ordered Ge2.5Si1.5C in Imm2, (100) surface, 3.6 Å thick film by PBEsol => vacuum work function 4.47 eV